Calculated properties

[DFT (r2SCAN)] Mg3Zr2 [R-3m]: DOS at the Fermi level = 0.55 per eV per atom
[DFT (r2SCAN)] Y3Os [Pnma]: DOS at the Fermi level = 0.70 per eV per atom